[rev-vdW-DF2] Cl-transfer step from adsorbed RhCl₃ to the Rh(211) surface, RhCl₃* → RhCl₂* + Cl* (remark: this method missed its lab check; it probably has a faster way to split): activation barrier from the adsorbed reactant = 0.04 eV, energy of the transition state relative to the gas-phase reactant = -6.18 eV
[DFT (LDA)] B and Gd co-doped wurtzite AlN (8.33% and 8.33% of cation sites, respectively), zero pressure, one Al₄₀B₄Gd₄N₄₈ SQS (remark: not checked against measurements): lattice constant a = 3.113 Å, lattice constant c = 4.933 Å
[r2SCAN with semicore states] amorphous In-Zn oxide (In:Zn = 1:3), Zn atom (bonded to 4 O at 1.97 to 2.00 Å) (the higher in coupling of 2 such), defect-free, quenched sample 1 (remark: such values missed their lab check; a learned potential made the glass): quadrupole coupling C_Q of ⁶⁷Zn = 14.2 MHz
[r2SCAN ΔSCF on r2SCAN+rVV10 geometries] low-cristobalite SiO₂ (101) facet terminated by single silanols at 4.9/nm², N atom (bonded to 2 C and Al) of intact adsorbed Al(NMe2)3, coverage 0.61 × 10¹⁴ cm⁻² (remark: not checked against measurements; at best metastable, as a reacted form is lower): core-level N 1s binding-energy shift (relative to N bonded to 2 C and Al in gaseous Al(NMe2)3) = -0.20 eV, initial-state part of the N 1s shift (relative to N bonded to 2 C and Al in gaseous Al(NMe2)3) = 0.28 eV, final-state (screening) part of the N 1s shift (relative to N bonded to 2 C and Al in gaseous Al(NMe2)3) = -0.48 eV